Calculated properties

According to DFT-HSE06, Tl₃Zn₂MnF₉ in P3̄m1, no. 164 has a calculated energy band gap of 4.6 eV.
At the DFT-r2SCAN level, CrNi₅Ir₂ in Pbam, no. 55 shows a principal component of the electric field gradient at the chromium site of 4.28 ×10²¹ V/m², an EFG asymmetry (Cr) of 0.31, an absolute value of the nuclear quadrupole coupling constant of chromium of 15.5 MHz and a highest ν_NQR(Cr) of 7.88 MHz.
At the r2SCAN+rVV10 level, NaSbH₂Cl₈ in C2/m, no. 12 shows an average net Bader charge per Na atom of 0.89 e, an average net Bader charge per Sb atom of 2.36 e, an average net Bader charge per H atom of 0.36 e and an average net Bader charge per Cl atom of -0.50 e.
According to r2SCAN+rVV10, LaAgSe₂ in P4̄2₁m, no. 113 has a hole effective mass in the ab plane of 0.82 m_e and a mh* (∥ c) of 0.56 m_e.
At the r2SCAN+U level, CuZn₂F₆ in P4₂/mnm, no. 136 shows an absolute value of the nuclear quadrupole coupling constant of zinc of 11.3 MHz and a highest ν_NQR(Zn) of 3.12 MHz.
At the r2SCAN+U level, LaBi4Fe5O15 in P1 shows a hull distance of 9 meV/atom, a mass density of 7.98 g cm⁻³ and a formation energy with SOC of -1.715 eV/atom. When Bi0.8La0.2FeO3 (alloy) is measured, the density is 8.06 g/cm³ (ceramic, X-ray density, nominal composition, minor impurity phases present, X-ray diffraction).
At the DFT-r2SCAN level, Sc₆MgCu₅ in Cmmm, no. 65 shows an average net Bader charge per Sc atom of 1.42 e, an average net Bader charge per Mg atom of 1.11 e and an average net Bader charge per Cu atom of -1.92 e.
According to r2SCAN with spin–orbit coupling, potassium chlorate phase II has a magnitude of the valence-band spin splitting of 0.00 meV and a conduction band spin-splitting energy of 0.00 meV.